InAlIrO₆ (P3̄1c) | r²SCAN | ab-plane hole mass 4.2 mₑ | mh* (∥ c) 2.6 mₑ